Task: estimate the r2SCAN meta-GGA result for monoclinic Sc6Sb5As in C2/m.
Answer: reflectance (450 nm) 45 %, reflectance (550 nm) 43 %, reflectance (633 nm) 44 % and reflectance (650 nm) 44 %